Simulation summary

PbAcO2Cl (I4mm) was studied in r²SCAN+rVV10, where its unsigned quadrupole coupling constant (QCC) of O equals 2.69 MHz, its highest pure quadrupole resonance frequency of oxygen equals 0.727 MHz, its chlorine electric field gradient (Vzz) equals -2.60 ×10²¹ V/m², its chlorine electric field gradient (EFG) asymmetry parameter equals 0.00, its unsigned quadrupole coupling constant (QCC) of Cl equals 5.15 MHz and its highest pure quadrupole resonance frequency of chlorine equals 2.57 MHz.
Sr2ScO4 (I4/mmm) was studied in DFT (r2SCAN), where its unsigned quadrupole coupling constant (QCC) of Sc equals 11.3 MHz and its highest pure quadrupole resonance frequency of scandium equals 2.41 MHz.
Within r²SCAN+U, Cs2Cu2PuO6 (C2/m) is found to have an unsigned quadrupole coupling constant (QCC) of Cu of 20.5 MHz and a highest pure quadrupole resonance frequency of copper of 10.8 MHz.
SrPt5Ga2 (Immm) was studied in DFT (r2SCAN), where its unsigned quadrupole coupling constant (QCC) of Ga equals 26.1 MHz and its highest pure quadrupole resonance frequency of gallium equals 15.0 MHz.
Cs2EuI2Cl2 (I4/mmm) was studied in r²SCAN+rVV10, where its unsigned quadrupole coupling constant (QCC) of Eu equals 124 MHz, its highest pure quadrupole resonance frequency of europium equals 37.2 MHz, its iodine electric field gradient (Vzz) equals 4.09 ×10²¹ V/m², its iodine electric field gradient (EFG) asymmetry parameter equals 0.00, its unsigned quadrupole coupling constant (QCC) of I equals 68.1 MHz and its highest pure quadrupole resonance frequency of iodine equals 20.4 MHz.
Within r²SCAN+rVV10, CuPdTe3 (P21/m) is found to have an unsigned quadrupole coupling constant (QCC) of Pd of 5.39 MHz and a highest pure quadrupole resonance frequency of palladium of 1.43 MHz.
Within DFT (r2SCAN), SrZn2Al2 (I4/mmm) is found to have an unsigned quadrupole coupling constant (QCC) of Zn of 3.42 MHz, a highest pure quadrupole resonance frequency of zinc of 1.02 MHz, an aluminum electric field gradient (Vzz) of -1.21 ×10²¹ V/m², an aluminum electric field gradient (EFG) asymmetry parameter of 0.00, an unsigned quadrupole coupling constant (QCC) of Al of 4.30 MHz and a highest pure quadrupole resonance frequency of aluminum of 1.29 MHz.
Within r²SCAN+rVV10, Ba3AsS (P21/m) is found to have an unsigned quadrupole coupling constant (QCC) of S of 0.444 MHz and a highest pure quadrupole resonance frequency of sulfur of 0.226 MHz.